Calculated properties

We ran r2SCAN on TiNb2Ir5 [No. 55] and found that its worst-axis resistivity scaling figure of merit ρ0 × λ is 23.4 ×10⁻¹⁶ Ω m².

When Ca3Cu2Zn4 [No. 12] is calculated with r2SCAN, the worst-axis resistivity scaling figure of merit ρ0 × λ is 15.6 ×10⁻¹⁶ Ω m².

When MgIn2Ga6 [No. 191] is calculated with r2SCAN, the worst-axis resistivity scaling figure of merit ρ0 × λ is 8.79 ×10⁻¹⁶ Ω m².

When In2Ta2NbSe6 [No. 155] is calculated with r2SCAN, the worst-axis resistivity scaling figure of merit ρ0 × λ is 495 ×10⁻¹⁶ Ω m².